germanium diselenide (GeSe2) (space group P42/nmc)
functional: DFT-HSE06
calculated least direct gap: 1.88 eV
calculated band gap with spin-orbit coupling: 1.88 eV
experimental value: GeSe2 (P21/c): band gap 2.5 eV (crystalline); GeSe2 (amorphous): optical gap 2.2 eV (optical absorption)

rock-salt thorium mononitride
functional: DFT-r2SCAN
bulk modulus: 187 GPa
experimental value: bulk modulus 175 GPa (NaCl-type, synchrotron XRD)

Al4Mo2O9 (space group P-3c1)
functional: r²SCAN+U
shear modulus: 127 GPa
Young's modulus: 324 GPa

(110)-oriented TlPb7 surface (space group Fm-3m)
functional: DFT-r2SCAN
work function: 3.8 eV

Ca6Te2O13 (space group P1)
functional: DFT-r2SCAN
density: 4.02 g/cm³
energy above competing phases: 59 meV/atom
cohesive energy: 5.01 eV/atom

α-gallium oxyhydroxide
functional: DFT-r2SCAN
electrons' distance to the next band at their edge: 2.50 eV
holes' least distance to the next band, among the states near their edge: 0.00 eV
hole mass in the lightest direction: 3.60 mₑ
hole mass in the heaviest direction: 4.81 mₑ
distance from the holes' edge to the other spin's: 0.00 eV
holes' distance to the next band at their edge: 0.22 eV

Hf2GaC (space group P63/mmc), slab: large
functional: RPBE
remark: −0.53 eV on another face
adsorption energy of H by RPBE: -1.32 eV

ThNiH3 (space group Cmcm)
functional: DFT-r2SCAN
formation energy: -0.5 eV per atom